Simulation summary

hexagonal CaBaNH in P63mc, uniaxial [0001] strain of +2.4%, laterally clamped | DFT (PBEsol) (remark: doubtful: two programs disagree under PBEsol) | effective mass of electrons 3.91 m_0
tetragonal Cs3TeO4F in I4/mcm | HSE06 hybrid DFT | effective mass of electrons 0.57 m_0
tetragonal magnesium dicarbide (MgC2) in P42/mnm, +3% (100) biaxial strain, out-of-plane dimension fixed | HSE06 hybrid DFT | effective mass of electrons 0.44 m_0
La3Au3Sb4 in I-43d | LMBJ (remark: doubtful) | effective mass of electrons 0.40 m_0
trigonal Zn2Be2S3Se in P3m1 | GLLB-SC (remark: doubtful) | effective mass of electrons 0.40 m_0
keatite (silicon dioxide) | DFT (PBEsol) | effective mass of electrons 0.54 m_0 [experimental value: SiO2 (amorphous): electron mass = 0.5 m_e (film, tunnelling effective mass, thermally grown thin oxide, Fowler-Nordheim tunnelling)]
tetragonal Sr2TeSe2 in I4/mmm, P = 4 GPa | AM05 | effective mass of electrons 0.31 m_0
CsK5As2 in P3m1 | r2SCAN meta-GGA | effective mass of electrons 0.16 m_0
tetragonal Sr5Ge3O8 in I4mm | mBJ | effective mass of electrons 0.50 m_0
tetragonal CaB2Se4 in I4/m, in the unit cell of CaB2S4 | DFT (PBEsol) | effective mass of electrons 0.70 m_0
Sb2O3 in P21/m, at 6 GPa | LDA (VWN) | effective mass of electrons 0.61 m_0
InAl5Sb6 in Pm | DFT (PBEsol) (remark: doubtful: the result may have an error that comes from the set-up or the analysis) | effective mass of electrons 0.15 m_0
monoclinic Mg2PbSeTe2 in Cm, in the unit cell of PbCd2SeTe2 | WC | effective mass of electrons 0.64 m_0
monoclinic MoPb3O6 in C2/m | r2SCAN meta-GGA | effective mass of electrons 0.70 m_0
tetragonal BePb3S4 in P4/mmm | r2SCAN meta-GGA | effective mass of electrons 0.48 m_0
RbRhS2 in R-3m | r2SCAN meta-GGA | effective mass of electrons 0.40 m_0
triclinic C6H22Br4N2Sn in P-1, P = 1 GPa | DFT-LDA | effective mass of electrons 0.95 m_0
rhombohedral carbon dioxide (CO2) in R-3c, P = 1 GPa | DFT-LDA | effective mass of electrons 2.10 m_0
triclinic C14H18Br2At2N2 in P-1, uniaxial [100] strain of +1.5%, laterally clamped | HSE06 hybrid DFT (remark: doubtful) | effective mass of electrons 2.80 m_0
rhombohedral SiCl3 in R-3, shear strain of +2.25% between the [1-100] and [11-20] directions | r2SCAN+D3(BJ) (remark: doubtful) | effective mass of electrons 1.42 m_0
monoclinic Al2TeS4 in C2/m, shear strain of +4.5% between the [010] and [100] directions | rev-vdW-DF2 | effective mass of electrons 0.38 m_0
trigonal PtRbO6I in P-31c | OFR2 | effective mass of electrons 2.63 m_0
InGa6As7 in R3m | r2SCAN meta-GGA | effective mass of electrons 0.04 m_0
orthorhombic GaAlLi2K4P4 in I222, P = 8 GPa | HSE06 hybrid DFT (remark: doubtful) | effective mass of electrons 0.60 m_0